DFT results

Within SCAN, 1T-niobium ditelluride (-1% uniaxial strain along [1-100]) is found to have a DOS near E_F (about ±0.2 eV) of 0.632 states/eV per atom and an average Fermi velocity of 4.590 10⁵ m/s.

Ba2CaTaSe6 (space group C2/m, no. 12) was studied in HSE, where its DOS near E_F (about ±0.2 eV) equals 0.247 states/eV per atom.

Within GGA-PBEsol, NbWSiC3 (space group P3m1, no. 156) (-1.6% biaxial strain in the (10-10) plane) is found to have a DOS near E_F (about ±0.2 eV) of 0.420 states/eV per atom, a strain energy of 8.785 meV/atom and a mean in-plane stress (negative in compression) of -7.266 GPa.

MoGe (space group Pm-3m) was studied in HSE, where its DOS near E_F (about ±0.2 eV) equals 0.928 states/eV per atom.

Sc2HfN3 (space group P-3m1, no. 164) was studied in WC, where its DOS near E_F (about ±0.2 eV) equals 0.178 states/eV per atom.

Within r²SCAN, FeB-type lanthanum monosilicide is found to have a DOS near E_F (about ±0.2 eV) of 0.817 states/eV per atom.

Within LAK, B2 nickel monoaluminide (space group Pm-3m, no. 221) is found to have a DOS near E_F (about ±0.2 eV) of 0.435 states/eV per atom and an average Fermi velocity of 6.685 10⁵ m/s.

Within r²SCAN, Al3Zn2Sn (space group P4/mmm, no. 123) is found to have a DOS near E_F (about ±0.2 eV) of 0.404 states/eV per atom.

Cr3Al (space group Pm-3n, no. 223) was studied in HSEsol, where its DOS near E_F (about ±0.2 eV) equals 0.519 states/eV per atom.

Within r²SCAN, Mn6N (space group P-31m, no. 162) is found to have a DOS near E_F (about ±0.2 eV) of 1.016 states/eV per atom.

Ti2Al5 (space group C2/m, no. 12) was studied in rMS-RPBEl, where its DOS near E_F (about ±0.2 eV) equals 0.597 states/eV per atom.

Cu3SbSe4 (space group P-43m) was studied in DFT-LDA, where its DOS near E_F (about ±0.2 eV) equals 0.344 states/eV per atom.